Computed values

amorphous indium gallium zinc oxide with an atomic ratio of In:Ga:Zn = 1:4:1, O atom (bonded to 2 In and 1 Ga; 2.98 Å from the defect) at an O vacancy holding two H (charge +2; as one H on metal and a hydroxyl; the missing O was bonded to 1 In, 1 Ga and 1 Zn; nearest metals Ga at 2.0 Å, In at 2.2 Å, Zn at 2.2 Å, Ga at 3.2 Å and Ga at 3.8 Å) / HSE06 on r2SCAN geometries (remark: such values missed their lab check; a learned potential made the glass) / C_Q (e²qQ/h) of ¹⁷O 6.83 MHz
amorphous indium-gallium oxide (1:2 In:Ga), O atom (bonded to 3 In at 2.04 to 2.16 Å), quenched, defect-free, sample ID 4 / HSE06 on r2SCAN geometries (remark: such values missed their lab check; a learned potential made the glass) / C_Q (e²qQ/h) of ¹⁷O 5.28 MHz
amorphous indium gallium zinc oxide with an atomic ratio of In:Ga:Zn = 4:1:1, O atom (bonded to 1 In and 3 Ga; 3.61 Å from the defect) at interstitial H (charge +1; as a hydroxyl; nearest metals Zn at 2.4 Å, Ga at 2.5 Å, In at 2.6 Å, In at 2.8 Å and In at 2.9 Å) / r²SCAN (remark: such values missed their lab check; a learned potential made the glass) / C_Q (e²qQ/h) of ¹⁷O -3.30 MHz / EFG asymmetry parameter η 0.85
amorphous In-Zn oxide (In:Zn = 1:2), O atom (bonded to 2 In and 2 Zn; 3.83 Å from the defect) at an O vacancy with one H 2.4 Å away (charge -1; as H on metal; the missing O was bonded to 2 In and 2 Zn; the metals nearest to the vacant site are In at 1.8 Å, Zn at 2.2 Å, In at 2.4 Å, Zn at 2.4 Å and Zn at 3.5 Å) / r²SCAN (remark: such values missed their lab check; a learned potential made the glass; it may ionize in a larger cell; metals trap two of the electrons, and in HSE06 such forms are almost never as stable as charge +1) / C_Q (e²qQ/h) of ¹⁷O 1.48 MHz / EFG asymmetry parameter η 0.17
amorphous indium gallium zinc oxide with an atomic ratio of In:Ga:Zn = 1:1:2, O atom (bonded to 1 In, 1 Ga and 2 Zn; 3.22 Å from the defect) at an O vacancy holding two H (charge +2; as one H on metal and a hydroxyl; the missing O was bonded to 2 In and 2 Zn; nearest metals Zn at 1.9 Å, In at 2.2 Å, In at 2.5 Å, Zn at 2.6 Å and Ga at 3.3 Å) / LAK on r2SCAN geometries (remark: such values missed their lab check; a learned potential made the glass) / C_Q (e²qQ/h) of ¹⁷O 1.64 MHz
amorphous In-Zn oxide (In:Zn = 2:1), O atom (bonded to 2 In and 1 Zn at 2.01 to 2.10 Å), defect-free, quenched sample 4 / r²SCAN (remark: such values missed their lab check; a learned potential made the glass) / C_Q (e²qQ/h) of ¹⁷O 5.16 MHz / EFG asymmetry parameter η 0.20
amorphous gallium-zinc oxide (1:1 Ga:Zn), O atom (bonded to 2 Ga and 1 Zn; 2.89 Å from the defect) at an O vacancy (charge +2; the missing O was bonded to 2 Ga and 1 Zn; nearest metals Ga at 2.7 Å, Ga at 3.2 Å, Ga at 3.3 Å, Zn at 3.4 Å and Ga at 3.5 Å) / LAK on r2SCAN geometries (remark: such values missed their lab check; a learned potential made the glass; includes a lasting rearrangement of the glass) / C_Q (e²qQ/h) of ¹⁷O 4.97 MHz
amorphous gallium-zinc oxide (1:2 Ga:Zn), O atom (bonded to 2 Ga and 1 Zn; 3.01 Å from the defect) at interstitial H (charge -1; as H on metal; nearest metals Zn at 1.6 Å, Zn at 1.8 Å, Ga at 3.2 Å, Ga at 3.4 Å and Zn at 3.5 Å) / LAK on r2SCAN geometries (remark: such values missed their lab check; a learned potential made the glass; usually not the lowest form at this charge; includes a lasting rearrangement of the glass) / C_Q (e²qQ/h) of ¹⁷O 4.58 MHz
amorphous gallium-zinc oxide (2:1 Ga:Zn), O atom (bonded to 3 Ga; 2.81 Å from the defect) at an O vacancy (charge 0; the missing O was bonded to 2 Ga and 1 Zn; nearest metals Zn at 1.6 Å, Ga at 1.7 Å, Ga at 2.4 Å, Ga at 3.1 Å and Ga at 3.2 Å) / r²SCAN (remark: such values missed their lab check; a learned potential made the glass) / C_Q (e²qQ/h) of ¹⁷O 5.72 MHz / EFG asymmetry parameter η 0.76
amorphous gallium-zinc oxide (1:5 Ga:Zn), O atom (bonded to 4 Zn at 1.98 to 2.04 Å), quenched, defect-free, sample ID 4 / HSE06 on r2SCAN geometries (remark: such values missed their lab check; a learned potential made the glass) / C_Q (e²qQ/h) of ¹⁷O -1.54 MHz
amorphous indium gallium zinc oxide with an atomic ratio of In:Ga:Zn = 1:2:1, O atom (bonded to 1 In and 2 Ga; 3.30 Å from the defect) at an O vacancy holding one H (charge +1; as H on metal; the missing O was bonded to 1 In and 2 Ga; nearest metals Ga at 1.7 Å, In at 2.7 Å, Ga at 2.9 Å, Ga at 3.0 Å and Zn at 3.1 Å) / LAK on r2SCAN geometries (remark: such values missed their lab check; a learned potential made the glass) / C_Q (e²qQ/h) of ¹⁷O 4.04 MHz
amorphous indium-gallium oxide (2:1 In:Ga), O atom (bonded to 2 In and 2 Ga; 2.63 Å from the defect) at an O vacancy (charge +2; the missing O was bonded to 2 In and 1 Ga; nearest metals Ga at 2.0 Å, In at 2.0 Å, In at 2.5 Å, In at 3.4 Å and In at 3.4 Å) / LAK on r2SCAN geometries (remark: such values missed their lab check; a learned potential made the glass) / C_Q (e²qQ/h) of ¹⁷O 1.65 MHz
amorphous Ga-Zn oxide (Ga:Zn = 5:1), O atom (bonded to 3 Ga; 2.64 Å from the defect) at an O vacancy holding two H (charge +2; as one H on metal and a hydroxyl; the missing O was bonded to 3 Ga; nearest metals Ga at 1.6 Å, Ga at 2.6 Å, Ga at 3.0 Å, Ga at 3.3 Å and Ga at 3.3 Å) / HSE06 on r2SCAN geometries (remark: such values missed their lab check; a learned potential made the glass; the sign means little, as η is near 1) / C_Q (e²qQ/h) of ¹⁷O 4.59 MHz
amorphous In-Ga-Zn oxide (In:Ga:Zn = 3:2:1), O atom (of a hydroxyl; neighbours Ga at 1.96 Å (which has 5 O), In at 2.21 Å (5 O), In at 2.46 Å (6 O); H at 0.974 Å; 0.97 Å from the defect) at an O vacancy holding two H (charge +2; as one H on metal and a hydroxyl; the missing O was bonded to 2 In and 2 Ga; nearest metals Ga at 1.7 Å, In at 2.3 Å, In at 2.4 Å, Ga at 2.6 Å and In at 3.5 Å) / LAK on r2SCAN geometries (remark: such values missed their lab check; a learned potential made the glass; the sign means little, as η is near 1) / C_Q (e²qQ/h) of ¹⁷O -6.13 MHz / EFG asymmetry parameter η 0.79
amorphous indium-gallium oxide (1:5 In:Ga), O atom (bonded to 2 In and 2 Ga; to 1 In and 2 Ga without the defect; 3.66 Å from the defect) at interstitial H (charge -1; as a hydroxyl; nearest metals Ga at 2.5 Å, Ga at 2.6 Å, Ga at 2.8 Å, Ga at 3.0 Å and Ga at 3.2 Å) / HSE06 on r2SCAN geometries (remark: such values missed their lab check; a learned potential made the glass; metals trap two of the electrons, and in HSE06 such forms are almost never as stable as charge +1; includes a lasting rearrangement of the glass) / C_Q (e²qQ/h) of ¹⁷O 2.77 MHz
low-density a-InGaZnO₄ (ρ = 5.24 g/cm³), O atom (bonded to 1 In, 1 Ga and 1 Zn; 2.89 Å from the defect) at an O vacancy holding two H (charge 0; as two H on metals; the missing O was bonded to 1 In, 1 Ga and 1 Zn; nearest metals Ga at 1.7 Å, Zn at 2.0 Å, In at 2.6 Å, Zn at 3.0 Å and In at 3.6 Å) / HSE06 on r2SCAN geometries (remark: such values missed their lab check; a learned potential made the glass; includes a lasting rearrangement of the glass) / C_Q (e²qQ/h) of ¹⁷O -4.28 MHz